First-principles data

formula; symmetry; system; method; remark; ¹H Fermi contact coupling [MHz]; ¹H anisotropic hyperfine constant b (A∥ = a + 2b) [MHz]; net unpaired spin inside the atomic Voronoi polyhedron [electrons]
MgO; #225; aluminum-hydrogen pair (Al(Mg)–Hᵢ), charge +1, spin 1/2, about Cs symmetry, nucleus: H with 4 Mg at 1.84 to 1.91 Å and 4 O at 1.91 to 1.98 Å, part of the defect and with the most spin; r²SCAN on HSE06 geometries; this charge is never the stable one; 1198; 1.76; 0.493
wurtzite AlN; -; boron-hydrogen pair (B(Al)–Hᵢ), charge 0, spin 1/2, about Cs symmetry, nucleus: H with 1 N at 1.02 Å, part of the defect, 1.88 Å from the atom with the most spin; PBEsol on HSE06 geometries; this charge is never the stable one; 4.60; 7.07; 0.028
zinc-blende GaAs; -; tin-hydrogen pair (Sn(Ga)–Hᵢ), charge +1, spin 1/2, about C3v symmetry, nucleus: H with 1 As at 1.56 Å, part of the defect, 4.51 Å from the atom with the most spin; r²SCAN on HSE06 geometries; this charge is never the stable one; 307; -0.47; 0.138